Simulation summary

Compound  Space group  Case  Theory  Remark  Result
Co4Pt5Ni  P4/mmm  -  MACE-MPA-0 (machine-learned potential)  -  bulk modulus 231 GPa
TaFe2Pt  I-4m2, tetragonal  (100) slab, film 5.6 angstroms in thickness  EAM (force field)  -  γ_surf 2.45 J/m2
ScCo4Sn2Ge4  I-42m, tetragonal  (001) slab, film 4.1 angstroms in thickness  DFT-HSE06  doubtful: it includes the strain energy of another functional's geometry  γ_surf 1.61 J/m2
NiAs-type aluminium phosphide  -  Mo substitutional on Al, substituted fraction x = 1/24  DFT-r2SCAN  -  a-axis length 3.606 Å; cell length c 5.693 Å; ⟨dNN⟩ (dopant site, 6-fold coordination) 2.544 Å; relative variation of the volume per atom 0.198 %
Ni7Ru  P-6m2  -  DFT-r2SCAN  -  volume 11.1 Å³/atom
Y3Pt2Ni  -  (110) slab, thickness ≈ 12 Å, indexed as {110} in the underlying cubic cell  HSE03  -  E_vac − EF 3.21 eV
Sn5Te6  C2/m, monoclinic  (110) slab, film 12.4 angstroms in thickness  WC  doubtful: it includes the strain energy of another functional's geometry  γ_surf 0.31 J/m2
Ir8Rh  I4/mmm, tetragonal  (100) slab, film 12.2 angstroms in thickness  DFT-PBEsol  -  E_vac − EF 5.07 eV
ScMnFe2C  P4/mmm  -  DFT-HSE06  -  DOS within ~0.4 eV of EF 0.345 states/eV per atom; spin polarization around the Fermi energy -13.00 %; largest single-site spin moment (m_max) 3.109 Bohr magnetons
NbFeNiGa  I-4m2  -  DFT-PBEsol  -  lowest zone-centre optic mode frequency (negative when imaginary) 138.0 1/cm
Ba2MgGa7  P-4m2, tetragonal  Sn substitutional on Mg, substituted fraction x = 1/4  SevenNet-l3i5 (machine-learned potential)  -  substitution energy E_sub -0.13 eV
cubic triniobium tin  -  -  SOGGA  -  DOS within ~0.4 eV of EF 1.188 states/eV per atom
Mn3Co2Pt2Ni5  Pm, monoclinic  neutral Mn-site vacancy (next to 2 Co, 9 Ni and 1 Pt), 24-atom cell, μi = μi(pure element)  optPBE-vdW  doubtful: it includes the strain energy of another functional's geometry  ΔEf 2.10 eV
SrAgTeF  P4/nmm, tetragonal  -  DFT-PBEsol  -  ΔEf -1.95 eV atom⁻¹
chalcopyrite copper gallium selenide  -  Ru substitutional on Ga, substituted fraction x = 1/8  SevenNet-l3i5+D3(BJ) (machine-learned potential)  -  substitution energy E_sub 2.07 eV
CsBr2  I4/mmm, tetragonal  (110) slab, film 13.8 angstroms in thickness  DFT-HSE06  -  ionization potential 6.28 eV